crystal, system, functional, remark, result
hydroxylated monoclinic HfO2(-111) (2.3 terminal OH and 2.3 bridging OH per nm²) with adsorbed H2S, associative (non-dissociative) adsorption at 0.76 nm⁻², RPA+rSE@PBEsol//r2SCAN+rVV10, not checked against measurements, binding energy to the surface (negative if bound) -0.92 eV
O2 on CH2CHCH2-precovered Ir(111) (2.9 CH2CHCH2/nm²), A = 1.03 nm², optB88-vdW//rev-vdW-DF2, the same calculation in rev-vdW-DF2 missed its lab check on clean surfaces, ΔE_ads (negative for stable adsorption) -1.85 eV; change in adsorption energy relative to the clean surface (positive = weaker binding) -0.25 eV